Simulation summary

PBE+SOC predicts that Bi2CaIn2Sr7 (Fmm2) has a density of electronic states g(E) within roughly 0.4 eV on either side of the Fermi level of 0.651 states/eV per atom.